Q: What does DFT-r2SCAN give for NbRh7 (Fm-3m)?
A: The crystal density is 11.97 g/cm³, the energy above the convex hull of competing phases is 31 meV atom⁻¹, the atomisation energy per atom is 5.82 eV/atom and the density of states at the Fermi level is 0.97 per eV per atom.

Q: What does DFT (LDA) give for Zr2CTe (P6_3/mmc)?
A: The heat of formation is -1.03 eV/atom.

Q: What does RPBE against the same mixture relaxed again give for Ti5MoN6 (C2/m) (compare: mixture)?
A: The energy above the competing-phase mixture (RPBE) is 36 meV atom⁻¹.

Q: What does DFT-r2SCAN give for the Ta4ZnB(110) surface (P4/nbm)?
A: The surface energy is 3.22 J m⁻².

Q: What does DFT-r2SCAN give for the (112) surface of Zr3Rh7Si4 (C2/m)?
A: The H2O adsorption energy (r2SCAN) is -0.99 eV, the NH3 adsorption energy (r2SCAN) is -1.31 eV and the ΔE_ad(H2O) − ΔE_ad(NH3) from DFT with r²SCAN is 0.314 eV.

Task: estimate the evGW0 from r²SCAN result for Rh2O3(II)-type In2O3.
Answer: minimum direct band gap (evGW0) 2.81 eV
In the lab, In2O3 (bixbyite, Ia-3) shows a band gap of 2.9 eV (direct).

Q: What does DFT-HSE06 give for Ga2GeTe (I-42d)?
A: The calculated minimum direct band gap is 1.12 eV.

Q: What does r²SCAN+rVV10 give for BaIrGa3 (Imma)?
A: The bulk modulus B_0 is 89 GPa.